{"formula": "a shorted capacitor of polar (Pca21) Hf0.5Zr0.5O2 (001) between Ti-ended TiN(111) electrodes", "case": "8 cation planes thick, ordered alloy, rock-salt TiN strained to fit the film, abrupt single-domain model, polarization counted from cubic fluorite, polarized from bottom to top, with one added H atom between cation planes 3 and 4 from the bottom, one per 79 Å², neutral cell", "xc": "PBEsol on r2SCAN+rVV10 geometries", "remark": "not checked against measurements; the film became distorted at an interface", "formation energy of the inserted hydrogen atom relative to H₂ at 0 K, uncorrected [eV]": 1.72}
{"formula": "a shorted capacitor of polar (Pca21) Hf0.5Zr0.5O2 (001) between Mo(110) electrodes", "case": "8 cation planes thick, ordered alloy, bcc Mo strained to fit the film, abrupt single-domain model, polarization counted from cubic fluorite, polarized from bottom to top, with one added H atom in the bottom electrode, one per 79 Å², neutral cell", "xc": "RPBE on r2SCAN+rVV10 geometries", "remark": "not checked against measurements", "formation energy of the inserted hydrogen atom relative to H₂ at 0 K, uncorrected [eV]": 0.32}
{"formula": "MFM capacitor at V = 0 (film: Pca21 Hf₀.₅Zr₀.₅O₂ (001), both electrodes: W (110))", "case": "8 cation planes thick, ordered alloy, bcc W strained to fit the film, abrupt single-domain model, polarization counted from cubic fluorite, polarized from bottom to top, with one added H atom between cation planes 2 and 3 from the bottom, one per 79 Å², neutral cell", "xc": "RPBE on r2SCAN+rVV10 geometries", "remark": "not checked against measurements", "formation energy of the inserted hydrogen atom relative to H₂ at 0 K, uncorrected [eV]": 1.38}